Relaxed structures from a DFT study of Fe on Si's site in SiGe (F-43m)

They can include metastable forms and reference structures, such as a clean host or a free molecule. Learned potentials proposed many of the starting structures, and made any amorphous part.

A periodic cell (FeGe128Si127, net moment 4 μB), relaxed in r2SCAN:
256
Lattice="-11.0934 11.0934 11.0934 11.0934 -11.0934 11.0934 11.0934 11.0934 -11.0934" pbc="T T T"
Si 6.938 9.702 -6.938
Si 12.479 9.7 -6.936
Ge 11.094 8.311 -5.552
Ge 8.331 11.091 -5.56
Ge 5.551 13.868 -5.552
Si 4.155 4.164 -4.156
Si 9.704 4.159 -4.155
Si 15.257 4.159 -4.155
Si 6.933 6.933 -4.161
Si 12.478 6.928 -4.16
Si 9.709 9.702 -4.166
Si 6.951 12.482 -4.179
Ge 2.77 2.776 -2.77
Ge 8.314 2.775 -2.769
Ge 13.867 2.772 -2.77
Ge 11.092 5.545 -2.771
Ge 5.543 5.552 -2.772
Ge 8.323 8.319 -2.776
Ge 13.865 8.318 -2.775
Ge 5.573 11.092 -2.801
Ge 5.545 16.636 -2.773
Ge 2.771 19.404 -2.769
Si 4.151 1.387 -1.379
Si 9.702 1.386 -1.384
Si 15.256 1.387 -1.384
Si 1.386 4.166 -1.384
Si 6.928 4.164 -1.384
Si 12.479 4.159 -1.385
Si 4.157 6.944 -1.385
Si 9.706 6.934 -1.386
Si 15.251 6.933 -1.386
Si 1.393 9.732 -1.384
Si 6.937 9.709 -1.391
Si 12.478 9.706 -1.389
Si 4.193 12.477 -1.42
Si 4.153 18.011 -1.381
Si 1.385 20.794 -1.384
Ge 2.769 -0.004 0.003
Ge 8.314 -0.002 0.001
Ge 13.867 0 0
Ge 19.416 -0.002 0.002
Ge 0.003 2.777 0.003
Ge 5.541 2.776 0.002
Ge 11.09 2.773 0
Ge 16.643 2.775 0.001
Ge 8.317 5.549 0
Ge 13.865 5.546 0.001
Ge 2.771 5.556 0.001
Ge 0.004 8.345 0.005
Ge 5.547 8.33 0
Ge 11.093 8.321 0
Ge 2.803 11.136 -0.033
Ge 8.323 11.095 -0.002
Ge 5.552 13.864 -0.005
Ge 2.767 16.614 0.006
Ge 0.001 19.404 0.001
Si 9.704 -1.387 1.386
Si 15.254 -1.388 1.387
Si 1.385 1.387 1.386
Si 6.928 1.387 1.386
Si 12.479 1.387 1.386
Si 18.03 1.387 1.386
Si -1.385 4.166 1.387
Si 4.156 4.166 1.386
Si 9.704 4.161 1.387
Si 15.254 4.161 1.386
Si 1.385 6.948 1.386
Si 6.932 6.939 1.388
Si 12.479 6.933 1.386
Si -1.385 9.732 1.394
Si 4.155 9.733 1.379
Si 9.707 9.708 1.386
Fe 1.386 12.48 1.387
Si 6.937 12.48 1.387
Si 4.156 15.228 1.396
Si 1.386 18.012 1.386
Si -1.385 20.794 1.386
Ge 13.865 -2.773 2.772
Ge 0.002 -0.004 2.769
Ge 5.541 -0.002 2.771
Ge 11.091 0 2.772
Ge 16.643 -0.002 2.771
Ge -2.771 2.776 2.771
Ge 2.768 2.777 2.769
Ge 8.314 2.775 2.771
Ge 13.867 2.773 2.772
Ge 11.092 5.546 2.772
Ge 0 5.556 2.771
Ge 5.541 5.556 2.771
Ge 2.766 8.346 2.767
Ge 8.322 8.322 2.774
Ge -0.035 11.136 2.804
Ge 5.552 11.097 2.778
Ge 2.805 13.823 2.805
Ge 0.005 16.614 2.767
Ge 5.548 16.631 2.773
Ge -2.769 19.404 2.771
Ge 2.771 19.404 2.771
Si 9.707 -4.16 4.158
Si 15.251 -4.16 4.159
Si 6.928 -1.39 4.156
Si 12.479 -1.385 4.158
Si -1.38 1.387 4.152
Si 4.151 1.386 4.152
Si 9.702 1.387 4.157
Si 15.256 1.386 4.157
Si -4.157 4.164 4.156
Si 1.385 4.166 4.157
Si 6.927 4.164 4.156
Si 12.479 4.159 4.158
Si -1.386 6.944 4.158
Si 4.153 6.949 4.154
Si 9.707 6.933 4.159
Si 1.378 9.734 4.156
Si 6.938 9.708 4.162
Si -1.422 12.477 4.194
Si 4.194 12.484 4.195
Si 1.395 15.228 4.156
Si -1.382 18.011 4.154
Si 4.157 18.016 4.158
Ge 8.323 -5.545 5.549
Ge 13.865 -5.544 5.547
Ge 5.544 -2.778 5.544
Ge 11.092 -2.772 5.544
Ge 16.641 -2.775 5.542
Ge 2.77 -0.002 5.542
Ge 8.314 -0.001 5.541
Ge 13.867 0.001 5.543
Ge 0.001 2.776 5.542
Ge 5.533 2.776 5.533
Ge 11.09 2.772 5.542
Ge 8.316 5.549 5.542
Ge 13.866 5.545 5.544
Ge -2.772 5.552 5.544
Ge 2.771 5.556 5.541
Ge -0.001 8.33 5.548
Ge 5.545 8.324 5.546
Ge 11.093 8.317 5.548
Ge -2.774 16.636 5.546
Ge 2.772 16.631 5.548
Ge -2.802 11.092 5.574
Ge 2.778 11.097 5.553
Ge 8.324 11.092 5.551
Ge -5.553 13.868 5.551
Ge -0.006 13.864 5.552
Ge 5.574 13.869 5.575
Si 9.709 -6.929 6.938
Si 6.933 -4.16 6.934
Si 12.478 -4.155 6.933
Si 4.155 -1.39 6.929
Si 9.703 -1.386 6.928
Si 15.256 -1.384 6.928
Si 1.385 1.387 6.929
Si 6.913 1.384 6.914
Si 12.479 1.387 6.929
Si -1.384 4.164 6.929
Si 4.155 4.164 6.928
Si 9.701 4.158 6.928
Si 15.254 4.159 6.928
Si -4.162 6.933 6.934
Si 1.387 6.939 6.933
Si 6.931 6.934 6.932
Si 12.48 6.927 6.933
Si -6.938 9.702 6.939
Si -1.392 9.709 6.938
Si 4.161 9.708 6.938
Si 9.709 9.703 6.937
Si 1.386 12.48 6.938
Si -4.18 12.482 6.952
Si 6.951 12.478 6.952
Ge 8.332 -8.317 8.333
Ge 5.548 -5.545 8.324
Ge 11.094 -5.537 8.325
Ge 8.319 -2.769 8.32
Ge 13.865 -2.764 8.318
Ge 0 -0.002 8.315
Ge 5.54 -0.001 8.315
Ge 11.087 0.003 8.313
Ge -2.769 2.775 8.315
Ge 2.77 2.775 8.315
Ge 8.291 2.775 8.292
Ge 13.87 2.77 8.314
Ge -0.001 5.549 8.318
Ge 5.541 5.549 8.317
Ge 11.092 5.537 8.319
Ge -2.777 8.319 8.324
Ge 2.773 8.322 8.322
Ge 8.321 8.315 8.322
Ge -5.561 11.091 8.332
Ge -0.003 11.095 8.323
Ge 5.551 11.092 8.325
Si 9.714 -9.707 9.714
Si 6.938 -6.929 9.71
Si 9.711 -4.145 9.712
Si 6.927 -1.386 9.704
Si -1.385 1.386 9.702
Si 4.156 1.387 9.702
Si 9.67 1.389 9.671
Si 12.471 4.133 9.711
Si -4.156 4.159 9.704
Si 1.386 4.161 9.705
Si 6.927 4.158 9.702
Si -1.387 6.934 9.707
Si 4.158 6.933 9.708
Si 9.708 6.923 9.708
Si -4.167 9.703 9.71
Si 1.385 9.708 9.708
Si 6.936 9.703 9.71
Ge 8.324 -5.538 11.095
Ge 5.543 -2.772 11.093
Ge 2.772 0 11.091
Ge 8.312 0.003 11.088
Ge 11.059 2.727 11.061
Ge -0.001 2.773 11.091
Ge 5.541 2.772 11.091
Ge -2.772 5.545 11.092
Ge 2.771 5.546 11.093
Ge 8.317 5.537 11.093
Ge -5.553 8.311 11.095
Ge -0.001 8.321 11.094
Ge 5.547 8.317 11.094
Si 6.932 -4.155 12.479
Si 4.157 -1.386 12.48
Si 1.385 1.387 12.48
Si 6.927 1.387 12.48
Si 9.71 4.134 12.472
Si -1.386 4.159 12.48
Si 4.157 4.159 12.48
Si -4.161 6.928 12.479
Si 1.385 6.934 12.48
Si 6.932 6.928 12.481
Si -6.937 9.7 12.48
Ge 5.546 -5.544 13.866
Ge 2.771 -2.773 13.866
Ge 8.316 -2.764 13.866
Ge -0.001 0 13.868
Ge 5.542 0.001 13.868
Ge -2.771 2.773 13.868
Ge 2.772 2.773 13.868
Ge 8.312 2.77 13.871
Ge 0 5.547 13.866
Ge 5.543 5.545 13.867
Ge -2.776 8.318 13.866
Si 4.158 -4.16 15.252
Si 1.386 -1.388 15.255
Si 6.927 -1.385 15.257
Si -1.385 1.387 15.257
Si 4.156 1.386 15.257
Si -4.156 4.159 15.257
Si 1.385 4.161 15.255
Si 6.927 4.159 15.255
Ge 5.541 -2.775 16.642
Ge 2.77 -0.002 16.644
Ge 0.001 2.775 16.644
Si 1.386 1.387 18.031
Ge 0.001 -0.002 19.417

A periodic cell (FeGe128Si127, net moment 2 μB), relaxed in r2SCAN:
256
Lattice="-11.0934 11.0934 11.0934 11.0934 -11.0934 11.0934 11.0934 11.0934 -11.0934" pbc="T T T"
Si 6.94 9.701 -6.941
Si 12.48 9.702 -6.931
Ge 8.328 11.091 -5.557
Ge 8.323 5.543 -5.543
Ge 13.867 5.558 -5.516
Ge 11.093 8.315 -5.545
Si 4.161 4.161 -4.161
Si 6.933 6.933 -4.161
Si 9.705 9.705 -4.161
Si 6.942 12.483 -4.179
Si 9.7 4.166 -4.138
Si 15.255 4.163 -4.142
Si 12.477 6.943 -4.141
Ge 2.772 2.775 -2.774
Ge 8.312 2.776 -2.759
Ge 13.867 2.774 -2.759
Ge 5.544 5.552 -2.772
Ge 11.09 5.554 -2.758
Ge 8.314 8.323 -2.772
Ge 5.556 11.092 -2.804
Ge 8.314 13.866 -2.775
Ge 5.543 16.637 -2.777
Si 4.153 1.388 -1.382
Si 9.702 1.386 -1.377
Si 15.258 1.387 -1.377
Si 6.924 4.166 -1.379
Si 12.48 4.165 -1.377
Si 4.151 6.943 -1.39
Si 9.7 6.942 -1.379
Si 6.922 9.715 -1.39
Si 4.164 12.478 -1.43
Si 9.701 12.479 -1.389
Si 6.919 15.246 -1.385
Si 4.152 18.014 -1.385
Ge 2.719 11.146 -0.072
Ge 8.313 -0.003 0.004
Ge 13.871 -0.005 0.004
Ge 19.42 -0.003 0.004
Ge 0.004 2.777 0.001
Ge 5.539 2.776 0.004
Ge 11.088 2.778 0.004
Ge 16.646 2.776 0.004
Ge 2.768 5.555 -0.001
Ge 8.304 5.562 0.003
Ge 13.869 5.553 0.004
Ge 0.013 8.342 -0.005
Ge 11.09 8.328 0.004
Ge 5.511 8.354 0
Ge 8.311 11.098 -0.001
Ge 5.524 13.854 -0.004
Ge 2.76 16.619 -0.005
Ge 0.004 19.405 -0.001
Si 1.386 1.387 1.387
Si 6.926 1.387 1.387
Si 12.48 1.386 1.387
Si 18.033 1.387 1.387
Si -1.38 4.166 1.387
Si 4.153 4.166 1.386
Si 9.696 4.17 1.387
Si 15.263 4.17 1.386
Si 1.386 6.946 1.387
Si 12.479 6.94 1.387
Si 6.909 6.956 1.387
Si 9.7 9.713 1.387
Si -1.327 9.766 1.393
Si 4.099 9.766 1.38
Fe 1.387 12.477 1.387
Si 6.919 12.48 1.387
Si -1.326 15.193 1.381
Si 4.099 15.194 1.392
Si 1.386 18.013 1.387
Si -1.38 20.794 1.386
Ge 0.004 -0.004 2.772
Ge 5.539 -0.003 2.769
Ge 11.088 -0.005 2.769
Ge 16.646 -0.003 2.769
Ge -2.766 2.776 2.769
Ge 2.768 2.777 2.772
Ge 8.313 2.776 2.769
Ge 13.871 2.778 2.769
Ge 0.004 5.555 2.774
Ge 5.536 5.557 2.772
Ge 11.09 5.553 2.769
Ge 2.76 8.341 2.778
Ge 8.309 8.33 2.772
Ge -2.739 8.355 2.773
Ge 0.053 11.146 2.846
Ge 5.523 11.106 2.777
Ge 2.717 13.816 2.844
Ge -2.751 13.853 2.778
Ge 8.311 13.862 2.774
Ge 0.012 16.619 2.778
Ge 5.511 16.605 2.773
Ge -2.764 19.403 2.772
Ge 2.768 19.405 2.774
Si 6.924 -1.393 4.152
Si 12.48 -1.392 4.151
Si -1.381 1.388 4.155
Si 4.153 1.386 4.155
Si 9.702 1.387 4.151
Si 15.257 1.386 4.151
Si -4.152 4.166 4.152
Si 1.386 4.164 4.162
Si 6.926 4.165 4.153
Si 12.479 4.165 4.151
Si -1.379 6.943 4.164
Si 4.152 6.946 4.158
Si 9.701 6.941 4.153
Si -4.15 9.715 4.163
Si 1.384 9.701 4.204
Si 6.919 9.714 4.158
Si -1.391 12.478 4.203
Si 4.162 12.482 4.202
Si 9.701 12.48 4.162
Si -4.147 15.246 4.158
Si 6.922 15.245 4.163
Si 1.387 15.259 4.204
Si -1.38 18.014 4.158
Si 4.151 18.016 4.163
Ge 5.544 -2.779 5.545
Ge 11.09 -2.781 5.532
Ge 16.644 -2.779 5.536
Ge 2.772 -0.001 5.547
Ge 8.312 -0.003 5.532
Ge 13.867 -0.001 5.532
Ge 0 2.775 5.547
Ge 5.538 2.776 5.536
Ge 11.092 2.774 5.532
Ge 16.647 2.776 5.532
Ge -2.771 5.552 5.545
Ge 2.772 5.552 5.549
Ge 8.315 5.552 5.536
Ge 13.869 5.554 5.532
Ge -5.542 8.323 5.545
Ge 11.09 8.329 5.536
Ge 8.314 11.094 5.548
Ge -5.541 13.866 5.548
Ge -0.002 8.308 5.578
Ge 5.543 8.323 5.55
Ge -2.784 11.092 5.577
Ge 2.78 11.086 5.579
Ge -0.008 13.874 5.58
Ge 5.556 13.867 5.577
Si 9.705 -6.932 6.934
Si 6.933 -4.16 6.934
Si 12.477 -4.17 6.914
Si 4.161 -1.388 6.934
Si 9.7 -1.393 6.911
Si 15.256 -1.39 6.915
Si 1.386 1.387 6.933
Si 6.924 1.384 6.915
Si 12.48 1.387 6.914
Si -1.389 4.161 6.934
Si 4.161 4.161 6.932
Si 9.704 4.163 6.915
Si 15.259 4.166 6.911
Si -4.16 6.933 6.934
Si 6.933 6.933 6.932
Si 12.482 6.943 6.914
Si -6.933 9.705 6.934
Si 9.705 9.705 6.932
Si 1.389 6.923 6.953
Si -1.39 9.704 6.952
Si 4.165 9.7 6.956
Si -4.17 12.483 6.952
Si 1.386 12.48 6.952
Si 6.942 12.477 6.952
Ge 8.327 -8.318 8.33
Ge 5.551 -5.542 8.331
Ge 11.093 -5.541 8.318
Ge 2.775 -2.765 8.331
Ge 8.323 -2.77 8.316
Ge 13.867 -2.785 8.289
Ge -0.002 0 8.319
Ge 5.552 0 8.318
Ge 11.086 -0.007 8.287
Ge 2.774 2.773 8.319
Ge 8.31 2.774 8.29
Ge 13.873 2.781 8.287
Ge -0.003 5.538 8.331
Ge 5.552 5.544 8.322
Ge 11.092 5.557 8.289
Ge -2.779 8.315 8.331
Ge 2.776 8.313 8.335
Ge 8.322 8.315 8.322
Ge 13.866 8.315 8.318
Ge -5.556 11.091 8.331
Ge -0.002 11.092 8.334
Ge 5.553 11.09 8.335
Si 9.713 -9.708 9.712
Si 6.94 -6.928 9.714
Si 12.48 -6.929 9.705
Si 4.165 -4.153 9.714
Si 9.714 -4.147 9.708
Si 1.385 -1.38 9.712
Si 6.946 -1.379 9.709
Si 12.481 -1.392 9.662
Si 4.164 1.387 9.705
Si 9.703 1.389 9.664
Si 1.387 4.153 9.712
Si 6.944 4.151 9.703
Si 12.478 4.165 9.663
Si -1.393 6.926 9.714
Si 4.165 6.924 9.714
Si 9.715 6.923 9.703
Si -4.168 9.701 9.714
Si 1.386 9.702 9.716
Si 6.942 9.701 9.714
Si 12.479 9.702 9.704
Ge 11.149 2.72 11.023
Ge 8.329 -5.537 11.095
Ge 5.557 -2.763 11.095
Ge 2.776 0.004 11.094
Ge 8.342 0.013 11.089
Ge -0.004 2.769 11.094
Ge 5.555 2.769 11.092
Ge -2.784 5.537 11.095
Ge 2.776 5.539 11.097
Ge 8.355 5.511 11.094
Ge -5.557 8.31 11.095
Ge -0.004 8.313 11.098
Ge 5.562 8.304 11.097
Ge -8.325 11.09 11.094
Si 6.956 -4.137 12.48
Si 4.166 -1.38 12.48
Si 1.386 1.386 12.48
Si 6.946 1.387 12.48
Si -1.394 4.153 12.48
Si 4.166 4.153 12.48
Si -4.184 6.91 12.48
Si 1.386 6.926 12.48
Si 6.956 6.91 12.48
Si -6.941 9.7 12.48
Si -1.397 9.697 12.479
Si 4.169 9.697 12.48
Ge 5.562 -5.531 13.863
Ge 2.776 -2.766 13.863
Ge -0.004 0.004 13.866
Ge 5.555 0.004 13.867
Ge 2.776 2.769 13.866
Ge -0.003 5.539 13.863
Ge 5.557 5.536 13.865
Ge -2.79 8.304 13.863
Ge 2.776 8.313 13.862
Si 4.165 -4.151 15.246
Si 1.387 -1.38 15.248
Si 1.385 4.153 15.248
Si -1.393 6.924 15.246
Si 4.165 6.926 15.246
Si 4.164 1.386 15.255
Ge 2.774 0 16.64
Ge -0.002 2.773 16.64
Ge -2.779 5.544 16.638
Ge 2.775 5.538 16.629
Si 1.386 1.387 18.027
Ge 0 -0.001 19.413

A periodic cell (FeGe128Si127, net moment 2 μB), relaxed in HSE06:
256
Lattice="-11.1025 11.1025 11.1025 11.1025 -11.1025 11.1025 11.1025 11.1025 -11.1025" pbc="T T T"
Si 6.945 9.71 -6.945
Si 12.49 9.711 -6.937
Ge 8.337 11.1 -5.563
Ge 8.329 5.548 -5.547
Ge 13.879 5.567 -5.516
Ge 11.102 8.322 -5.549
Si 4.164 4.164 -4.164
Si 6.938 6.939 -4.164
Si 9.713 9.714 -4.164
Si 6.952 12.493 -4.185
Si 9.708 4.169 -4.141
Si 15.268 4.166 -4.145
Si 12.487 6.952 -4.141
Ge 2.775 2.777 -2.776
Ge 8.319 2.778 -2.761
Ge 13.879 2.777 -2.761
Ge 5.549 5.555 -2.774
Ge 11.099 5.558 -2.761
Ge 8.322 8.329 -2.774
Ge 5.567 11.101 -2.81
Ge 8.321 13.878 -2.777
Ge 5.548 16.651 -2.779
Ge 2.775 19.424 -2.777
Si 4.155 1.389 -1.381
Si 9.71 1.388 -1.378
Si 15.27 1.388 -1.378
Si 1.388 4.167 -1.389
Si 6.931 4.169 -1.38
Si 12.49 4.168 -1.378
Si 4.156 6.947 -1.391
Si 9.709 6.947 -1.38
Si 6.93 9.722 -1.391
Si 4.177 12.49 -1.437
Si 9.71 12.49 -1.389
Si 6.927 15.259 -1.385
Si 4.157 18.03 -1.385
Ge 2.755 11.123 -0.101
Ge 2.77 -0.003 0.002
Ge 8.32 -0.003 0.005
Ge 13.882 -0.004 0.005
Ge 19.436 -0.003 0.004
Ge 0.004 2.779 0.002
Ge 5.544 2.778 0.004
Ge 11.098 2.779 0.005
Ge 16.659 2.778 0.005
Ge 2.771 5.559 -0.001
Ge 8.314 5.564 0.004
Ge 13.88 5.557 0.005
Ge 0.011 8.347 -0.002
Ge 11.099 8.334 0.004
Ge 5.524 8.354 0
Ge 8.319 11.106 -0.001
Ge 5.531 13.866 -0.002
Ge 2.763 16.634 -0.002
Ge 0.003 19.422 -0.001
Si 1.387 1.388 1.388
Si 6.932 1.388 1.388
Si 12.49 1.388 1.388
Si 18.047 1.388 1.388
Si -1.382 4.169 1.388
Si 4.157 4.169 1.388
Si 9.706 4.171 1.389
Si 15.273 4.171 1.388
Si 12.49 6.945 1.388
Si 1.387 6.95 1.388
Si 6.92 6.957 1.388
Si 9.708 9.721 1.388
Si -1.34 9.763 1.397
Si 4.114 9.763 1.379
Fe 1.387 12.49 1.388
Si 6.928 12.49 1.388
Si -1.34 15.218 1.38
Si 4.114 15.217 1.397
Si 1.387 18.031 1.388
Si -1.382 20.812 1.388
Ge 0.004 -0.003 2.775
Ge 5.544 -0.003 2.772
Ge 11.098 -0.004 2.772
Ge 16.659 -0.003 2.772
Ge -2.769 2.778 2.772
Ge 2.77 2.779 2.775
Ge 8.32 2.778 2.772
Ge 13.882 2.779 2.772
Ge 0.003 5.559 2.777
Ge 5.542 5.561 2.775
Ge 11.099 5.557 2.772
Ge 2.763 8.347 2.779
Ge 8.317 8.336 2.775
Ge -2.749 8.354 2.777
Ge 5.531 11.114 2.779
Ge -2.757 13.866 2.779
Ge 8.319 13.874 2.777
Ge 0.011 16.635 2.779
Ge 5.524 16.627 2.777
Ge -2.767 19.42 2.775
Ge 2.771 19.422 2.777
Ge 0.02 11.124 2.877
Ge 2.755 13.858 2.877
Si 6.931 -1.393 4.157
Si 12.49 -1.392 4.155
Si -1.381 1.389 4.158
Si 4.155 1.387 4.158
Si 9.71 1.388 4.155
Si 15.27 1.388 4.155
Si -4.156 4.169 4.157
Si 1.387 4.168 4.166
Si 6.932 4.168 4.157
Si 12.49 4.168 4.155
Si -1.381 6.947 4.168
Si 9.709 6.946 4.157
Si 4.156 6.951 4.162
Si -4.156 9.722 4.168
Si 1.386 9.701 4.213
Si 6.927 9.721 4.162
Si -1.403 12.49 4.213
Si 4.177 12.491 4.213
Si 9.71 12.491 4.166
Si -4.152 15.26 4.162
Si 1.388 15.28 4.213
Si 6.93 15.259 4.168
Si -1.382 18.03 4.162
Si 4.156 18.033 4.168
Ge 11.099 -2.783 5.537
Ge 16.658 -2.78 5.541
Ge 8.319 -0.003 5.537
Ge 13.879 -0.001 5.538
Ge 5.54 2.778 5.539
Ge 11.101 2.777 5.538
Ge 16.66 2.779 5.537
Ge 8.322 5.556 5.541
Ge 13.881 5.558 5.537
Ge 11.1 8.337 5.539
Ge 5.549 -2.78 5.551
Ge 2.775 -0.001 5.553
Ge 0 2.777 5.552
Ge -2.774 5.555 5.551
Ge 2.775 5.556 5.553
Ge -5.548 8.329 5.551
Ge -0.002 8.311 5.587
Ge 5.548 8.33 5.555
Ge -2.793 11.101 5.587
Ge 2.782 11.096 5.584
Ge 8.321 11.103 5.553
Ge -5.547 13.878 5.553
Ge -0.008 13.885 5.584
Ge 5.567 13.88 5.586
Si 9.713 -6.938 6.941
Si 6.938 -4.164 6.941
Si 12.487 -4.177 6.918
Si 4.164 -1.389 6.941
Si 9.708 -1.394 6.918
Si 15.268 -1.391 6.922
Si 1.387 1.388 6.94
Si 6.926 1.385 6.918
Si 12.49 1.388 6.922
Si -1.389 4.164 6.941
Si 4.164 4.165 6.938
Si 9.712 4.166 6.922
Si 15.271 4.169 6.918
Si -4.164 6.939 6.941
Si 6.939 6.939 6.938
Si 12.493 6.952 6.918
Si -6.939 9.714 6.941
Si 9.713 9.714 6.938
Si 1.39 6.926 6.961
Si -1.391 9.712 6.957
Si 4.169 9.709 6.961
Si -4.177 12.493 6.962
Si 1.387 12.49 6.958
Si 6.951 12.487 6.961
Ge 8.337 -8.325 8.34
Ge 5.555 -5.547 8.338
Ge 11.102 -5.546 8.326
Ge 2.777 -2.765 8.34
Ge 8.329 -2.773 8.324
Ge 13.879 -2.792 8.292
Ge -0.002 0 8.327
Ge 5.556 0 8.326
Ge 11.095 -0.007 8.296
Ge 2.776 2.775 8.327
Ge 8.31 2.777 8.293
Ge 13.885 2.782 8.296
Ge -0.003 5.541 8.34
Ge 5.555 5.549 8.328
Ge 11.101 5.568 8.293
Ge -2.781 8.322 8.338
Ge 2.778 8.32 8.342
Ge 8.328 8.323 8.328
Ge -5.562 11.1 8.34
Ge -0.002 11.101 8.341
Ge 5.558 11.1 8.342
Si 9.722 -9.716 9.722
Si 6.945 -6.934 9.722
Si 4.168 -4.157 9.722
Si 9.721 -4.151 9.717
Si 1.386 -1.38 9.722
Si 6.95 -1.381 9.717
Si 12.491 -1.402 9.666
Si 4.167 1.388 9.713
Si 9.7 1.388 9.667
Si 1.388 4.156 9.721
Si 6.947 4.156 9.711
Si 12.49 4.178 9.666
Si -1.393 6.932 9.722
Si 4.168 6.931 9.723
Si 9.722 6.931 9.711
Si -4.171 9.71 9.722
Si 1.387 9.71 9.724
Si 6.946 9.709 9.723
Si 12.489 9.711 9.713
Ge 11.122 2.756 11.002
Ge 8.335 -5.542 11.105
Ge 5.56 -2.767 11.105
Ge 2.778 0.005 11.105
Ge 8.346 0.012 11.1
Ge -0.004 2.771 11.105
Ge 5.558 2.772 11.102
Ge -2.785 5.542 11.105
Ge 2.778 5.544 11.107
Ge 8.353 5.525 11.103
Ge -5.561 8.318 11.105
Ge -0.003 8.321 11.107
Ge 5.563 8.314 11.106
Si 6.957 -4.145 12.491
Si 4.169 -1.382 12.491
Si 1.387 1.388 12.491
Si 6.949 1.388 12.491
Si -1.394 4.157 12.491
Si 4.169 4.157 12.491
Si -4.182 6.921 12.491
Si 1.387 6.933 12.491
Si 6.957 6.921 12.491
Si -6.946 9.709 12.491
Si -1.396 9.707 12.491
Si 4.171 9.707 12.491
Ge 5.563 -5.539 13.876
Ge 2.778 -2.769 13.875
Ge -0.004 0.005 13.877
Ge 5.558 0.004 13.88
Ge 2.778 2.771 13.877
Ge -0.003 5.544 13.875
Ge 5.56 5.542 13.877
Ge -2.789 8.314 13.876
Ge 2.778 8.321 13.875
Si 4.168 -4.156 15.259
Si 1.388 -1.38 15.26
Si 4.167 1.387 15.269
Si 1.386 4.156 15.26
Si -1.394 6.931 15.259
Si 4.168 6.932 15.26
Ge 2.777 5.541 16.642
Ge 2.776 0 16.655
Ge -0.002 2.775 16.655
Ge -2.78 5.549 16.653
Si 1.387 1.388 18.042
Ge 0 -0.001 19.429
